Q: What does EAM (force field) give for the (10-10) surface of Ag₅Cu (space group #164) (12.3 Å film)?
A: The specific surface energy is 1.04 J m-2.

Q: What does r2SCAN+rVV10 give for the (100) surface of BiMnO3 (space group Pnma) (11.2 Å film)?
A: The maximum spin magnetic moment on a single atom is 3.480 Bohr magnetons.